Calculated properties

According to DFT-r2SCAN, neutral Va_Zn in melilite-type ZnCa2Si2O7 (Zn-rich regime) has an E_f of 6.8 eV.

According to r2SCAN with HSE06 band edges, Tm on Ca's site in Sr2CaMoO6 [P21/c] (remark: further charges may be stable; Its formation energy is below zero at every Fermi level, so either the crystal takes up this defect in bulk, or a competing phase that would limit it isn't listed) has a non-4f unpaired-electron count for net charge +1 of 0.00 and a non-4f unpaired-electron count for net charge 0 of 1.

According to DFT-r2SCAN, Sr2IrO8H8 (100) [P21/c] (top layer H (out of OH), then O, H, O (out of OH) and Sr) has a sphere-integrated magnetisation of the outermost iridium atoms of 0.49 μ_B.

At the DFT-r2SCAN level, the (103) surface of Sr4In2N [I41/amd] (ending in 2 Sr over In) shows an outward shift δz of outer Sr atoms with respect to mid-slab of -0.10 Å.

According to r2SCAN+U, PbCrO4B (101) [Pnma] (top layer B, then Pb) has an energy of filled surface states above the top of the valence band of 0.66 eV and a mean of the two principal surface stresses (tension positive) of 0.4 N/m.

According to DD-RSH-CAM, F_Se in AsSe2 [C2] (4c site (0.17, 0.79, 0.85)) has a charge-state transition level (+1/0) referenced to the VBM of 1.23 eV, a charge-state transition level (+1/0) under the CBM of 0.60 eV, a charge-state transition level (0/-1) referenced to the VBM of 1.24 eV and a charge-state transition level (0/-1) under the CBM of 0.58 eV.

At the r2SCAN+rVV10 with HSE06 band edges level, interstitial H in Ga7AlSb8 [F-43m] (in the growth that favours it most) shows a formation energy in the +1 charge state with the Fermi level at the valence band maximum of 1.70 eV and a formation energy in the -1 charge state with the Fermi level at the valence band maximum of 2.34 eV.

According to r2SCAN with HSE06 band edges, P_S in tetragonal In2S3 (site multiplicity 16, Wyckoff letter h, frac. coords 0 0.02 0.41) has a no. of unpaired e⁻ (charge +1) of 2, a no. of unpaired e⁻ (charge 0) of 1 and a no. of unpaired e⁻ (charge -1) of 0.00.